DFT results

compound	space group	system	functional	remark	result
an adatom of Ag on free-standing monolayer 1T-HfS2	-	-	r2SCAN+rVV10+SOC	a shallow level, mostly set by the cell's size; depends on the cell's size; such values missed their lab check	transition level ε(1+/0) measured from the VBM 1.34 eV; transition level ε(1+/0) measured down from the CBM 0.22 eV; defect level ε(+1/0) with respect to the vacuum level -5.30 eV
(001) surface of SnF$_4$	-	ligand transfer F* + AlCl(CH3)2 → CH3* + AlFCl(CH3), which hands CH3 to a top Sn atom (originally bonded to 6 F), in-plane supercell area: 1.65 nm2	r2SCAN+rVV10	-	length of the newly formed C-Sn bond in the product 2.10 Å
AlN	#186	Co on Al's site at the threading edge (a-type) dislocation, Burgers vector 1/3⟨11-20⟩, line along [0001], glide plane (1-100), core structure: 4 ring, one defect per 10.0 Å of line	HSE06 on r2SCAN geometries	the same calculation in r2SCAN missed its lab check in Si; the clean core has a lower form, which was corrected for	segregation energy to the dislocation with E$_F$ at VBM + 0.5 eV, sign chosen so that positive means attraction 1.40 eV; segregation energy to the dislocation with E$_F$ at VBM + 3.72 eV, sign chosen so that positive means attraction 1.27 eV
amorphous SiO$_2$ surface with 1.4 free OH/nm²	-	etch step (*O)3SiF + HF(g) + NH3(g) → (*O)2SiF2 + *OH + NH3(g) (HF breaking the Si-O back bond, with NH3 as the proton's relay), Si site, starting coordination 1 F (1.58 Å) + 3 O (1.62, 1.64, 1.66 Å), rupture of the 1.66 Å bond, lateral cell area 1.45 nm²	rev-vdW-DF2//r2SCAN+rVV10	r2SCAN+rVV10 missed its lab check on barriers; a barrierless path may exist; a higher saddle may lie on the way; one patch of a glass that a learned potential made; one site of one small amorphous model; the saddle covers only a later part of the step; the saddle covers only part of the step; the surface is metastable, as it has a lower form	E(TS) − E(adsorbed products) 0.71 eV
cubic Y$_2$O$_3$	-	v$_{\mathrm{O}}$-H$_{\mathrm{i}}$ associate, charge +1, C1 symmetry, local vibrational mode: the 2nd highest of 3	r2SCAN	the H fills the vacancy	harmonic vibrational frequency 868 1/cm
hexagonal La2O3	P-3m1	Sc on La's site, net spin 0 μB at charge 0 and 1 μB at charge -1	HSE06	-	total mass-weighted distortion ΔQ (0/-1) 2.81 amu^½ Å; max. atomic displacement, 0/-1 0.12 Å
diamond cubic Si	Fd-3m	Ga on Si's site next to interstitial Fe, net spin 4 μB at charge +1 and 3 μB at charge 0	HSE06	such values missed their lab check	relaxation energy in charge state +1, from the equilibrium geometry of charge state 0 0.08 eV; Huang–Rhys factor in charge state +1, starting from the geometry of charge state 0 4.0; ħΩ (charge +1, +1/0 configuration coordinate) 19 meV; relaxation energy in charge state 0, from the equilibrium geometry of charge state +1 0.09 eV; Huang–Rhys factor in charge state 0, starting from the geometry of charge state +1 4.2; ħΩ (charge 0, +1/0 configuration coordinate) 21 meV
Rh	Fm-3m	Ti-Ti pair (Ti on Rh's site), 108-site supercell, 4.67 Å apart, on lattice sites 4.66 Å apart, sharing 2 host neighbours	RPBE on rescaled r2SCAN geometries	the same calculation in r2SCAN missed its lab check on indium's pairs in Cu and Ag; the interaction reaches far, so further shells and periodic images may matter	binding energy E$_b$ (positive values indicate an attractive interaction) -0.079 eV
hydroxylated α-Al$_2$O$_3$(0001) slab carrying 15.3 bridging OH groups per square nanometre	-	reaction O-GaEt2* + H2O → O-GaEt(OH)* + C2H6 (co-reactant's ligand exchange; following O-H* + GaEt3 → O-GaEt2* + C2H6; the grafted Ga is bonded to one O and one OH of the surface), computational cell spanning 1.37 nm^2	r2SCAN+rVV10	-	slab HOMO energy vs. vacuum after reaction (any gas-phase product removed) -5.80 eV; lowest unoccupied energy level of the product slab with respect to vacuum, without any gaseous by-product -0.84 eV; net change over the step in the simulation cell's out-of-plane dipole (positive outwards, initial surface to final surface, any gas-phase product removed) 0.17 e Å
amorphous In-Zn oxide (In:Zn = 1:1)	-	defect-free, quenched sample 6	r2SCAN ΔSCF	such values missed their lab check; a learned potential made the glass	shift of the mean ΔBE (O 1s − In 3d) from its value in crystalline In$_2$O$_3$ -0.06 eV; shift of the mean ΔBE (O 1s − Zn 2p) from its value in crystalline ZnO -0.55 eV
clean strained-Si (001) surface (2×1, +1.5% in-plane strain)	-	neutral Pb atom on Si's site, 2.44 nm² simulation cell	r2SCAN+rVV10	includes a rearrangement of the surface	mean bond length of Pb to its host neighbors in the third layer below a dimer row 2.83 Å
β-Si$_3$N$_4$	#176	P$_{\mathrm{Si}}$-P$_{\mathrm{Si}}$ associate, total magnetic moment 0 μB for q = 0 and 1 μB for q = -1	HSE06	it has rearranged away from the named sites; one charge is never the lowest (negative U); such values missed their lab check	relaxation energy in charge state 0, from the equilibrium geometry of charge state -1 2.11 eV; Huang–Rhys factor in charge state 0, starting from the geometry of charge state -1 29; ħΩ (charge 0, 0/-1 configuration coordinate) 69 meV; ħΩ (charge -1, 0/-1 configuration coordinate) 37 meV; emission linewidth at 0 K for hole capture by the -1 charge state 0.66 eV
MgO	-	Cr$_{\mathrm{Mg}}$ center, charge 0, spin 2, about D4h symmetry, nucleus: Cr with 6 O at 2.07 to 2.20 Å, part of the defect and with the most spin	PBEsol on HSE06 geometries	not checked against measurements	C$_Q$(⁵³Cr) -30.2 MHz
single He atom inserted into amorphous Ti$_{35}$Al$_{15}$N$_{50}$	-	over-barrier hopping only, averaged over simulation cells	RPBE + harmonic transition-state theory on rescaled r2SCAN geometries and vibrations	not checked against measurements; the glass itself settled at a site, which makes this unsure; leaves out a cell with no converged saddle; for H in metallic glasses such barriers are mostly above the measured ones; a learned potential made the glass; may be off by several orders of magnitude	common logarithm of the diffusion coefficient D (m² s⁻¹) at 25 °C -39.4; common logarithm of the diffusion coefficient D (m² s⁻¹) at 100 °C -32.8; common logarithm of the diffusion coefficient D (m² s⁻¹) at 400 °C -21.1
six-coordinated surface site of GaF$_3$(01$\bar{1}$2)	-	reaction Ga* + 3 F* + 3 Hacac(g) → Ga vacancy + Ga(acac)3(g) + 3 HF(g) at a top Ga atom (originally bonded to 6 F), in-plane supercell area: 2.01 nm2	RPBE//r2SCAN+rVV10	r2SCAN+rVV10 missed its lab check on which materials etch	overall reaction energy per atom removed 1.90 eV
amorphous Zn2SiO4	-	reaction Zn-O + HF → Zn-F + H-O of one molecule with one Zn-O bond, at one 2.05 Å bond picked as typical, with the attacked Zn bonded to 4 O, and the leaving O to 1 Si and 2 Zn at angles of 104° and 116° to the bond	rev-vdW-DF2 on r2SCAN+rVV10 geometries	barely checked against measurements; a learned potential made the glass; other bonds change too; probably about 0.2 eV too low, to judge by coupled cluster on molecules; the search is unsure in glasses with a metal	relative TS energy ΔE$_{TS}$ (w.r.t. the gas-phase reactant and guest-free glass) 1.02 eV; E$_{TS}$ − E(lowest state of the molecule beside the bond) 1.13 eV
Cu	#225	ordered alloy with Ir on 1 of 16 Cu sites, Cu$_{15}$Ir (neutral, Im-3m), loaded in tension along [110] with the transverse and shear stresses relaxed	r2SCAN	-	volumetric strain at a tensile strain of 8.8% 1.5 %; volumetric strain at a tensile strain of 10% 1.4 %
Si(SiH$_3$)$_2$F-H + H$_2$O$_2$ + HCl reaction in water oxidizing the Si-H bond (silicon cluster model)	-	3 extra explicit H2O, preassociated etchant at 1 mol/L, multistep oxidation	PBE0-D3(BJ)/SMD//B3LYP-D4	this method missed its lab check	reactant-complex free energy at 25 °C, referenced to the free reactants 12.4 kJ mol⁻¹; Gibbs free energy of the intermediate (adduct) relative to the separated reactants at 25 °C 65.8 kJ mol⁻¹; relative free energy ΔG of transition state 2 (H–O formation with rupture of Si–H and O–O) at 25 °C with the separated reactants taken as zero 104.1 kJ mol⁻¹; ΔG of the product complex vs. separated reactants (25 °C) -426.3 kJ mol⁻¹
transition state of the gas-phase protolysis ScCp2Cl + HCOOH → Sc(HCOO)CpCl + CpH	-	on the singlet surface	ωB97X-D3(BJ)	-	absolute frequency of the imaginary mode 1166 1/cm; net Hirshfeld charge on the first reactant moiety 0.08 e
a-InZnO (In:Zn = 2:1)	-	O atom (bonded to 2 In and 2 Zn; 3.74 Å from the defect) at an O vacancy holding one H (charge -1; as H on metal; the missing O was bonded to 3 In; nearest metals In at 1.7 Å, In at 2.3 Å, In at 2.5 Å, In at 3.0 Å and In at 3.0 Å)	r2SCAN	such values missed their lab check; a learned potential made the glass; the structure isn't a minimum in HSE06; it may ionize in a larger cell; metals trap two of the electrons, and in HSE06 such forms are almost never as stable as charge +1	oxygen-17 quadrupolar coupling C_Q 3.68 MHz; EFG asymmetry parameter η 0.35
amorphous In-Ga oxide (In:Ga = 1:2)	-	O atom (bonded to 1 In and 2 Ga; to 2 In and 2 Ga without the defect; 2.13 Å from the defect) at an O vacancy holding one H (charge +1; as H on metal; the missing O was bonded to 1 In and 2 Ga; nearest metals Ga at 1.9 Å, In at 2.2 Å, Ga at 2.3 Å, Ga at 3.1 Å and Ga at 3.7 Å)	LAK on r2SCAN geometries	such values missed their lab check; a learned potential made the glass	oxygen-17 quadrupolar coupling C_Q 6.05 MHz
amorphous Ga-Zn oxide (Ga:Zn = 1:1)	-	O atom (bonded to 1 Ga and 2 Zn; 3.76 Å from the defect) at interstitial H (charge -1; as H on metal; nearest metals Zn at 1.7 Å, Ga at 1.8 Å, Zn at 3.1 Å, Zn at 3.2 Å and Ga at 3.2 Å)	LAK on r2SCAN geometries	such values missed their lab check; a learned potential made the glass; usually not the lowest form at this charge	oxygen-17 quadrupolar coupling C_Q 3.97 MHz
one adsorbed S atom on an Al(111) substrate	-	-	r2SCAN+rVV10	-	shortest distance to an Al atom at the transition state of the lowest-barrier hop 2.28 Å; saddle-point height over the outermost atom of the clean surface, lowest-energy hopping path 1.70 Å; magnitude of the adatom's Hirshfeld spin moment at the transition state of the lowest-barrier hop 0.00 μB
monoclinic HfO$_2$	#14	Sc$_{\mathrm{Hf}}$ center, charge +1, spin 1, about C1 symmetry, nucleus: Sc with 7 O at 2.11 to 2.21 Å, part of the defect, 2.16 Å from the atom with the most spin	HSE06	transition-metal guests' couplings missed their lab check; a lower, rearranged state exists	⁴⁵Sc isotropic hfc constant -12.0 MHz; ⁴⁵Sc dipolar hyperfine coupling constant T (A$_∥$ = a$_{iso}$ + 2T) 0.50 MHz